gaseous HfF4(AsH3), name: (arsine)tetrafluorohafnium
functional: binary-encounter-Bethe (BEB) theory on G0W0 levels//ωB97X-D3(BJ)
remark: not checked against measurements
total ionization cross section at an incident electron energy of 100 eV: 12.8 Å²
total ionization cross section at an incident electron energy of 200 eV: 11.1 Å²
total ionization cross section at an incident electron energy of 500 eV: 7.06 Å²
total ionization cross section at an incident electron energy of 1000 eV: 4.42 Å²

gaseous GaF, name: gallium monofluoride
functional: binary-encounter-Bethe (BEB) theory on G0W0 levels//ωB97X-D3(BJ)
remark: not checked against measurements
total ionization cross section at an incident electron energy of 100 eV: 4.41 Å²
total ionization cross section at an incident electron energy of 200 eV: 3.95 Å²
total ionization cross section at an incident electron energy of 500 eV: 2.69 Å²
total ionization cross section at an incident electron energy of 1000 eV: 1.77 Å²

gaseous P2, name: diphosphorus
functional: binary-encounter-Bethe (BEB) theory on G0W0 levels//ωB97X-D3(BJ)
remark: not checked against measurements
total ionization cross section at an incident electron energy of 100 eV: 6.88 Å²
total ionization cross section at an incident electron energy of 200 eV: 4.94 Å²
total ionization cross section at an incident electron energy of 500 eV: 2.69 Å²
total ionization cross section at an incident electron energy of 1000 eV: 1.58 Å²

gaseous PH2(OEt), name: ethoxyphosphine
functional: binary-encounter-Bethe (BEB) theory on G0W0 levels//ωB97X-D3(BJ)
remark: not checked against measurements
total ionization cross section at an incident electron energy of 100 eV: 11.4 Å²
total ionization cross section at an incident electron energy of 200 eV: 9.01 Å²
total ionization cross section at an incident electron energy of 500 eV: 5.27 Å²
total ionization cross section at an incident electron energy of 1000 eV: 3.19 Å²

gaseous AsN, name: arsenic mononitride
functional: binary-encounter-Bethe (BEB) theory on G0W0 levels//ωB97X-D3(BJ)
remark: not checked against measurements
total ionization cross section at an incident electron energy of 100 eV: 5.24 Å²
total ionization cross section at an incident electron energy of 200 eV: 4.04 Å²
total ionization cross section at an incident electron energy of 500 eV: 2.32 Å²
total ionization cross section at an incident electron energy of 1000 eV: 1.39 Å²

gaseous SbOCl3, name: trichlorooxoantimony
functional: binary-encounter-Bethe (BEB) theory on G0W0 levels//ωB97X-D3(BJ)
remark: not checked against measurements
total ionization cross section at an incident electron energy of 100 eV: 14.4 Å²
total ionization cross section at an incident electron energy of 200 eV: 11.3 Å²
total ionization cross section at an incident electron energy of 500 eV: 6.52 Å²
total ionization cross section at an incident electron energy of 1000 eV: 3.93 Å²

gaseous GaH2(OSiMe3), name: dihydrido(trimethylsiloxo)gallium
functional: binary-encounter-Bethe (BEB) theory on G0W0 levels//ωB97X-D3(BJ)
remark: not checked against measurements
total ionization cross section at an incident electron energy of 100 eV: 17.9 Å²
total ionization cross section at an incident electron energy of 200 eV: 14.3 Å²
total ionization cross section at an incident electron energy of 500 eV: 8.58 Å²
total ionization cross section at an incident electron energy of 1000 eV: 5.29 Å²

gaseous SiF3(StBu), name: (tert-butanethiolato)trifluorosilane
functional: binary-encounter-Bethe (BEB) theory on G0W0 levels//ωB97X-D3(BJ)
remark: not checked against measurements
total ionization cross section at an incident electron energy of 100 eV: 19.8 Å²
total ionization cross section at an incident electron energy of 200 eV: 16.2 Å²
total ionization cross section at an incident electron energy of 500 eV: 9.83 Å²
total ionization cross section at an incident electron energy of 1000 eV: 6.04 Å²

gaseous CHF2CF2, name: 1,1,2,2-tetrafluoroethyl radical
functional: binary-encounter-Bethe (BEB) theory on G0W0 levels//ωB97X-D3(BJ)
remark: not checked against measurements
total ionization cross section at an incident electron energy of 100 eV: 8.12 Å²
total ionization cross section at an incident electron energy of 200 eV: 7.47 Å²
total ionization cross section at an incident electron energy of 500 eV: 4.95 Å²
total ionization cross section at an incident electron energy of 1000 eV: 3.16 Å²

gaseous RhOF, name: fluorooxorhodium
functional: binary-encounter-Bethe (BEB) theory on G0W0 levels//ωB97X-D3(BJ)
remark: not checked against measurements
total ionization cross section at an incident electron energy of 100 eV: 8.47 Å²
total ionization cross section at an incident electron energy of 200 eV: 7.39 Å²
total ionization cross section at an incident electron energy of 500 eV: 4.71 Å²
total ionization cross section at an incident electron energy of 1000 eV: 2.96 Å²

gaseous CoCl2(NH2), name: amidodichlorocobalt
functional: binary-encounter-Bethe (BEB) theory on G0W0 levels//ωB97X-D3(BJ)
remark: not checked against measurements
total ionization cross section at an incident electron energy of 100 eV: 12.3 Å²
total ionization cross section at an incident electron energy of 200 eV: 10.3 Å²
total ionization cross section at an incident electron energy of 500 eV: 6.38 Å²
total ionization cross section at an incident electron energy of 1000 eV: 3.97 Å²

gaseous PbOCl, name: chlorooxolead
functional: binary-encounter-Bethe (BEB) theory on G0W0 levels//ωB97X-D3(BJ)
remark: not checked against measurements; too low, as an outer core shell is left out
total ionization cross section at an incident electron energy of 100 eV: 8.80 Å²
total ionization cross section at an incident electron energy of 200 eV: 6.81 Å²
total ionization cross section at an incident electron energy of 500 eV: 3.92 Å²
total ionization cross section at an incident electron energy of 1000 eV: 2.36 Å²

gaseous AlCl2(OCH2CF3), name: dichloro(2,2,2-trifluoroethoxo)aluminium
functional: binary-encounter-Bethe (BEB) theory on G0W0 levels//ωB97X-D3(BJ)
remark: not checked against measurements
total ionization cross section at an incident electron energy of 100 eV: 17.1 Å²
total ionization cross section at an incident electron energy of 200 eV: 14.3 Å²
total ionization cross section at an incident electron energy of 500 eV: 8.80 Å²
total ionization cross section at an incident electron energy of 1000 eV: 5.43 Å²

gaseous HfCl4(NCMe), name: (acetonitrile)tetrachlorohafnium
functional: binary-encounter-Bethe (BEB) theory on G0W0 levels//ωB97X-D3(BJ)
remark: not checked against measurements
total ionization cross section at an incident electron energy of 100 eV: 23.6 Å²
total ionization cross section at an incident electron energy of 200 eV: 18.3 Å²
total ionization cross section at an incident electron energy of 500 eV: 10.6 Å²
total ionization cross section at an incident electron energy of 1000 eV: 6.36 Å²

gaseous TiCl3(NSi2H6), name: trichloro(disilylamido)titanium
functional: binary-encounter-Bethe (BEB) theory on G0W0 levels//ωB97X-D3(BJ)
remark: not checked against measurements
total ionization cross section at an incident electron energy of 100 eV: 22.8 Å²
total ionization cross section at an incident electron energy of 200 eV: 17.6 Å²
total ionization cross section at an incident electron energy of 500 eV: 10.1 Å²
total ionization cross section at an incident electron energy of 1000 eV: 6.07 Å²

gaseous PbO2, name: lead dioxide
functional: binary-encounter-Bethe (BEB) theory on G0W0 levels//ωB97X-D3(BJ)
remark: not checked against measurements; too low, as an outer core shell is left out
total ionization cross section at an incident electron energy of 100 eV: 7.17 Å²
total ionization cross section at an incident electron energy of 200 eV: 5.85 Å²
total ionization cross section at an incident electron energy of 500 eV: 3.52 Å²
total ionization cross section at an incident electron energy of 1000 eV: 2.15 Å²

gaseous TaCl5(C2H4), name: pentachloro(ethylene)tantalum
functional: binary-encounter-Bethe (BEB) theory on G0W0 levels//ωB97X-D3(BJ)
remark: not checked against measurements
total ionization cross section at an incident electron energy of 100 eV: 25.9 Å²
total ionization cross section at an incident electron energy of 200 eV: 20.1 Å²
total ionization cross section at an incident electron energy of 500 eV: 11.5 Å²
total ionization cross section at an incident electron energy of 1000 eV: 6.92 Å²

gaseous GeH3(OtBu), name: (tert-butoxy)germane
functional: binary-encounter-Bethe (BEB) theory on G0W0 levels//ωB97X-D3(BJ)
remark: not checked against measurements
total ionization cross section at an incident electron energy of 100 eV: 17.3 Å²
total ionization cross section at an incident electron energy of 200 eV: 13.6 Å²
total ionization cross section at an incident electron energy of 500 eV: 7.94 Å²
total ionization cross section at an incident electron energy of 1000 eV: 4.80 Å²

gaseous AlH2(OEt), name: ethoxodihydridoaluminium
functional: binary-encounter-Bethe (BEB) theory on G0W0 levels//ωB97X-D3(BJ)
remark: not checked against measurements
total ionization cross section at an incident electron energy of 100 eV: 10.9 Å²
total ionization cross section at an incident electron energy of 200 eV: 8.62 Å²
total ionization cross section at an incident electron energy of 500 eV: 5.03 Å²
total ionization cross section at an incident electron energy of 1000 eV: 3.04 Å²

gaseous TaCl4I, name: tetrachloroiodotantalum
functional: binary-encounter-Bethe (BEB) theory on G0W0 levels//ωB97X-D3(BJ)
remark: not checked against measurements
total ionization cross section at an incident electron energy of 100 eV: 21.9 Å²
total ionization cross section at an incident electron energy of 200 eV: 16.7 Å²
total ionization cross section at an incident electron energy of 500 eV: 9.45 Å²
total ionization cross section at an incident electron energy of 1000 eV: 5.64 Å²

gaseous ZrCl4(AsH3), name: (arsine)tetrachlorozirconium
functional: binary-encounter-Bethe (BEB) theory on G0W0 levels//ωB97X-D3(BJ)
remark: not checked against measurements
total ionization cross section at an incident electron energy of 100 eV: 21.9 Å²
total ionization cross section at an incident electron energy of 200 eV: 16.8 Å²
total ionization cross section at an incident electron energy of 500 eV: 9.52 Å²
total ionization cross section at an incident electron energy of 1000 eV: 5.69 Å²

gaseous NHSiMe3, name: trimethylsilylaminyl radical
functional: binary-encounter-Bethe (BEB) theory on G0W0 levels//ωB97X-D3(BJ)
remark: not checked against measurements
total ionization cross section at an incident electron energy of 100 eV: 14.7 Å²
total ionization cross section at an incident electron energy of 200 eV: 11.4 Å²
total ionization cross section at an incident electron energy of 500 eV: 6.61 Å²
total ionization cross section at an incident electron energy of 1000 eV: 3.98 Å²